Simulation summary

Compound & Space group & Method & Formation enthalpy [eV atom⁻¹] \\
\hline
NbAgRb$_2$S$_4$ & Fddd, no. 70 & r2SCAN+rVV10 & -1.19 \\
TiRb$_3$Cl$_2$F$_4$ & P4/mmm, no. 123 & r2SCAN+U & -2.99 \\